First-principles data

Within r²SCAN, La3CoIn (space group C2/m) is found to have an electrons per atom (filled shells, La 5d) of 2.2, a band centre from the Fermi level (filled shells, La 5d) of -1.49 eV, an electrons per atom (filled shells, La 4f) of 0.2, a band centre from the Fermi level (filled shells, La 4f) of -1.22 eV, an electrons per atom (filled shells, Co 3d) of 7.9 and a band centre from the Fermi level (filled shells, Co 3d) of -1.68 eV.

Ag2CuZn (space group No. 99) was studied in r²SCAN, where its electrons per atom (filled shells, Cu 3d) equals 9.8, its band centre from the Fermi level (filled shells, Cu 3d) equals -3.02 eV, its electrons per atom (filled shells, Ag 4d) equals 9.9, its band centre from the Fermi level (filled shells, Ag 4d) equals -5.00 eV, its electrons per atom (filled shells, Zn 3d) equals 10 and its band centre from the Fermi level (filled shells, Zn 3d) equals -7.75 eV.

Within r²SCAN, CoH6K3 (space group No. 62) is found to have an electrons per atom (filled shells, K 3p) of 6.0, a band centre from the valence band top (filled shells, K 3p) of -13.80 eV, an electrons per atom (filled shells, Co 3d) of 7.9, a band centre from the valence band top (filled shells, Co 3d) of -0.57 eV, an electrons per atom (filled shells, H 1s) of 1.4 and a band centre from the valence band top (filled shells, H 1s) of -2.42 eV.

B6OsTb2 (space group No. 55) was studied in r²SCAN, where its electrons per atom (filled shells, Tb 5d) equals 2.1, its band centre from the Fermi level (filled shells, Tb 5d) equals -4.15 eV, its electrons per atom (filled shells, Os 5d) equals 6.6, its band centre from the Fermi level (filled shells, Os 5d) equals -3.57 eV, its electrons per atom (filled shells, B 2p) equals 2.4 and its band centre from the Fermi level (filled shells, B 2p) equals -4.50 eV.